formula	space group	system	functional	result	experiment
ScN	No. 186	at the lattice parameters of InN	DFT-PBE	computed electronic band gap 2.77 eV	unstrained ScN (Fm-3m): band gap 0.9 eV
Nb2Cr2CN	No. 99	-2.25% (001) biaxial strain, out-of-plane dimension fixed	SCAN	density of states within about 0.2 eV of the Fermi energy 0.344 states/eV per atom	-